We ran the study of adsorption in BEEF-vdW (on RPBE's structures) on a hexagonal Zr6FeAl2(11-20) slab in P-62m, hexagonal and found that its standard deviation of the hydrogen adsorption energy over the BEEF-vdW ensemble is 0.07 eV. We ran r2SCAN on the (021) surface of orthorhombic CaVO3 in Pnma (remark: perhaps lowered by a distortion) and found that its surface energy σ is 1.1 J/m2. We ran r2SCAN on monoclinic Th2Ru in C2/m, monoclinic and found that its rigidity modulus is 32 GPa and its Young's modulus of elasticity is 82 GPa. When a neutral V_Br center in trigonal Cs3As2Br9 in P-3m1, trigonal is calculated with r2SCANh, the total magnetic moment difference (cell with one vacancy minus perfect cell) is 1 μB. We ran r2SCAN on Al32C in P-43m (no spin) and found that its mass per unit volume is 2.77 g/cc, its crystal binding energy relative to isolated atoms is 3.65 eV/atom and its DOS at the Fermi level is 0.355 per eV per atom. We ran r2SCAN+rVV10 on rhombohedral Cu3TaTe3S in R3m, rhombohedral and found that its volume per atom is 24 A^3/atom. We ran r2SCAN on a H_i center in orthorhombic Y4ZnSi3 in Pmm2, orthorhombic and found that its H binding energy (one added atom) is 0.79 eV, its partial atomic volume of a single added H atom is -0.3 Å³ and its H-induced change in net cell magnetic moment (one atom added) is 0.05 μB. When gamma-ZrH is calculated with r2SCAN, the mass per unit volume is 5.84 g/cc, the energy above the convex hull of competing phases is -11 meV per atom, the crystal binding energy relative to isolated atoms is 4.49 eV/atom and the DOS at the Fermi level is 0.43 per eV per atom. We ran r2SCANh on triclinic In24Al7SbN32 in P1, triclinic and found that its volume per atom is 14 A^3/atom. We ran HSE06 on monoclinic PrGd7Ga8O24 in Cm, monoclinic (remark: 4f levels left out) and found that its calculated bandgap energy is 5.7 eV. We ran HSE06 on monoclinic Ba8In8O19 in Cm, monoclinic and found that its volume per atom is 17 A^3/atom. We ran r2SCAN on Cu2BeGeSe4 in I-42m and found that its rigidity modulus is 35 GPa and its Young's modulus of elasticity is 90 GPa. We ran RPBE on a CrB-type CaSi(010) slab in Cmcm, orthorhombic and found that its RPBE-calculated hydrogen adsorption energy ΔE_H* is 0.01 eV, its E_ads of NH2 (RPBE) is -0.72 eV and its RPBE adsorption energy difference ΔE_H − ΔE_NH2 is 0.73 eV. When the (100) surface of MgPtBi in F-43m is calculated with r2SCAN, the electron work function is 4.4 eV. When monoclinic Tl2HfSe3 in P21/m, monoclinic is calculated with HSE06, the calculated bandgap energy is 1.0 eV. When orthorhombic Ba2YInTe5 in Cmc21, orthorhombic is calculated with r2SCAN+rVV10, the compression modulus is 33 GPa. We ran r2SCAN+rVV10 on a hexagonal PdBi(10-11) slab in P63/mmc, hexagonal and found that its surface energy σ is 1.0 J/m2. We ran r2SCANh on cubic In26IrN27 in F-43m, cubic and found that its volume per atom is 15 A^3/atom. We ran r2SCAN on Na2MnSe2 in Ibam and found that its magnetic moment is 0.0 μB per atom. We ran r2SCAN+rVV10 on a tetragonal spinel LiZnNbO4(100) slab (atoms: as cut) and found that its VBM depth below vacuum (semi-local functional) is 7.18 eV and its electron affinity χ from a semilocal functional is 3.76 eV. We ran r2SCAN+rVV10 on hexagonal Y5In3 in P63/mcm, hexagonal and found that its mass per unit volume is 5.64 g/cc, its energy above the convex hull of competing phases is 25 meV per atom, its crystal binding energy relative to isolated atoms is 4.25 eV/atom and its DOS at the Fermi level is 1.18 per eV per atom. When a tetragonal Mg7Au2In(001) slab in I4/mmm, tetragonal is calculated with BEEF-vdW, on RPBE's structures, the E_ads(Cl) from BEEF-vdW is -2.37 eV. We ran r2SCAN on cubic Ca26NiO27 in Fm-3m, cubic and found that its formation energy per atom is -3.1 eV/atom. When orthorhombic SrAg2In in Pnma, orthorhombic is calculated with r2SCAN, the mass per unit volume is 6.86 g/cc, the energy above the convex hull of competing phases is 41 meV per atom, the crystal binding energy relative to isolated atoms is 2.80 eV/atom and the DOS at the Fermi level is 0.33 per eV per atom.